Computed values

| formula | system | functional | remark | result |
|---|---|---|---|---|
| gaseous Ta(NH2)2⁻ | triplet, anion of: diamidotantalum | PBE0-D3(BJ)//ωB97X-D3(BJ) | the singlet is spin-contaminated, so the true gap is probably about twice this | electronic energy of the singlet relative to the triplet 0.24 eV |
| 4H-SiC | defect pair of F replacing C and a Si vacancy, 4H polytype, charge -2, spin 1/2, on the hexagonal site of Si and the quasi-cubic site of C, about C1 symmetry, nucleus: C with 3 Si at 1.83 to 1.84 Å, with the most spin | HSE | - | isotropic ¹³C hyperfine coupling a 124 MHz; axial ¹³C hyperfine coupling b (A∥ = a + 2b) 61.2 MHz; net spin on the atom (in its Voronoi cell) 0.694 electrons; net s spin on the atom (in its PAW sphere) 0.029 electrons; net p spin on the atom (in its PAW sphere) 0.348 electrons |
| β-ZrF4 (100) surface | reaction Zr* + 4 F* + 2 C2H6(g) → Zr vacancy + ZrF2(C2H5)2(g) + 2 HF(g) at a top Zr atom (originally bonded to 6 F), 1.54 nm² cell | RPBE//r2SCAN+rVV10 | r2SCAN+rVV10 missed its lab check on which materials etch | overall reaction energy per atom removed 5.74 eV |
| CHF3 on an isolated monolayer of WSe2 | coverage 0.66 per nm², intact | rev-vdW-DF2//r2SCAN+rVV10 | not checked against measurements | adsorption energy (negative if bound) -0.15 eV |
| amorphous Al2O3 with 7.2 OH groups/nm² | C atom (in CO2; bonded to 2 O, and to O of the surface) of reacted CO2 (turned into CHO3 (with OH from the slab, on Al)), coverage 0.90 per nm² | r2SCAN on r2SCAN+rVV10 geometries | one small patch, and a learned potential made the glass; the surface is metastable, as it has a lower form; other products may be lower | Bader charge of C (ground state) 2.31 e |
| amorphous SiO2 with 4.1 OH per nm² | reaction [C2HN3]H* + RuO4 → [C2HN3]ORuO2(OH)* at a full inhibitor layer of 1,2,4-triazole (bound by triazole + OH* → C2H2N3* + H2O; 3.4 per nm²), less one molecule per cell,, 1.45 nm² cell, gas at 10 Pa | transition-state theory on rev-vdW-DF2//r2SCAN+rVV10 | not checked against measurements; from a constrained structure, not a true saddle; one patch of a glass that a learned potential made; the slab has a lower form; with estimated vibrations | Arrhenius activation energy of the reaction from the adsorbed state (250 °C) 0.87 eV; log10 of the rate constant of the reaction from the adsorbed state in s⁻¹ (250 °C) 2.8; log10 of the reverse rate constant in s⁻¹ (250 °C) -6.0; log10 of the reaction probability per collision (250 °C) -9.9 |
| a-InGaZnO4 (low density, 5.53 g/cc) | O atom (bonded to 1 Ga and 3 Zn; 2.89 Å from the defect) at an O vacancy holding two H (charge +2; as one H on metal and a hydroxyl; the missing O was bonded to 1 Ga and 2 Zn; nearest metals Ga at 2.1 Å, Zn at 2.2 Å, Zn at 2.5 Å, Zn at 3.3 Å and Ga at 3.9 Å) | LAK on r2SCAN geometries | such values missed their lab check; a learned potential made the glass | quadrupole coupling C_Q of ¹⁷O -1.20 MHz |
| boron at the coincidence-lattice interface between Mo(110) and the N-terminated (000-1) face of wurtzite-structure AlN | one solute atom per 0.84 nm², matched at 6:5 surface cells, rotated by 19.5°, AlN strained by 1.4% and -0.6% | RPBE | the same calculation in r2SCAN missed its lab check; an idealized interface, with no sites tried inside the AlN; includes a transfer of charge that parted faces wouldn't have | Rice-Wang change in the work of separation per solute atom (negative if embrittling) (solute on the AlN fracture surface) -3.77 eV |
| amorphous phase of In-Ga-Zn-O with 1:2:1 cation stoichiometry | Ga atom (bonded to 4 O; 2.86 Å from the defect) at interstitial H (charge -1; as a hydroxyl; nearest metals In at 2.6 Å, Ga at 2.6 Å, In at 2.6 Å, Ga at 2.9 Å and Ga at 3.3 Å) | r²SCAN | not checked against measurements; a learned potential made the glass; metals trap two of the electrons, and in HSE06 such forms are almost never as stable as charge +1; includes a lasting rearrangement of the glass; without the cell's charged background, about 0.2 eV higher per unit of positive charge; with the core hole its sign may differ | initial-state Ga 1s binding-energy shift (relative to its element's mean in the defect-free film) 0.38 eV; initial-state Ga 1s binding-energy shift (relative to the same atom without the defect) 0.12 eV |
| gaseous Ta(NtBu)(NMe2)3 | name: (tert-butylimido)tris(dimethylamido)tantalum | B2GP-PLYP-D3(BJ)//ωB97X-D3(BJ) | not checked against measurements | vertical ionization energy 7.13 eV; adiabatic ionization energy 7.11 eV |
| the gas-phase ion-pair formation e⁻ + InMe2(NMe3) → InMe2⁻ + NMe3⁺ + e⁻ | - | PBE0-D3(BJ)//ωB97X-D3(BJ) | not checked against measurements | thermochemical threshold energy at 0 K 7.04 eV |
| initially bare cubic TaN(100), after replacing 10.4 N per nm² by O | removal of one surface atom as NO(g), 0.77 nm² cell | r2SCAN+rVV10 | not checked against measurements; a rebuilt layer, which a real surface needn't reach; an upper bound; r2SCAN+rVV10's magnetism here may be an artefact; the starting surface has a lower form | removal energy (at the easiest site found, with any ligands taken from the surface) 9.65 eV |